Calculated properties

Within PBE, the (100) rutile-type iridium dioxide surface (slab thickness = 6.8 Å) is found to have a mean distance to the nearest neighbour of 1.962 Å, a distance between the film's outermost nuclei of 6.558 Å and a shortest distance between two atoms of 1.959 Å. monoclinic SnSi5N8 (No. 6) was studied in PET-OMat-S+D3(BJ) (machine-learned potential), where its formation energy equals -0.95 eV per atom.